Calculated properties

r²SCAN run on CaNi5 (0001) (P6/mmm, No. 191), terminated by CaNi2 over 3 Ni finished: E_vac − EF = 3.92 eV
r²SCAN run on Ba2La3Si7 (0001) (P-62m, No. 189), terminated by Ba2Si4 over La3Si3 finished: E_vac − EF = 2.99 eV
r²SCAN run on ZrNi4Sn (110) (F-43m, No. 216), terminated by half a plane of Ni over ZrNi2Sn finished: E_vac − EF = 4.28 eV
r²SCAN run on Mg4Ni (100) (I4/m, No. 87), terminated by Mg over Mg finished: E_vac − EF = 3.28 eV